rev-vdW-DF2 run on CuClI in P-1, +0.75% uniaxial strain along [100] finished: density of states within about 0.2 eV of the Fermi energy = 0.576 states/eV per atom
HSE06 run on Fe2S3N in C2/m, C2/m order with 0% unlike pairs finished: calculated band gap = 0.00 eV